Calculated properties

Compound, Space group, Theory, Result, measured
rhombohedral Pb2GaNbO6, R3m, HSE06 hybrid DFT, computed min. direct gap 3.50 eV; computed band gap including spin-orbit coupling 3.46 eV, -
tetragonal Ca2PdH5, I4mm, "r²SCAN+rVV10, from the Fermi surface", ⟨ħω_p⟩ 3.10 eV, -
RbAlBr4, I41/a, HSE06 hybrid DFT, computed min. direct gap 5.33 eV, -
LiNbO3-type magnesium titanate, R3c, r²SCAN+rVV10, volumetric mass density 3.95 g/cc; E_compound − E_competing phases 21 meV per atom; E_coh per atom 6.33 eV/atom, "MgTiO3 (hexagonal, R-3): density 4 g/cm³ (approximate)"